Compound  Symmetry  System  Functional  Calculated band gap [eV]
TiReSe4  P-6m2  pressurized to 2 GPa  MS2  0.00